First-principles data

We ran HISS on yttrium monosilicide in P2_1/m, No. 11 and found that its calculated band gap is 0.00 eV. In the lab, YSi (Cmcm) shows a band gap of 0 eV (metallic, no gap). When the In2Al3PAs4(010) surface in Cm, No. 8 (8.2 Å thick film) is calculated with HSE12, the calculated band gap is 2.10 eV.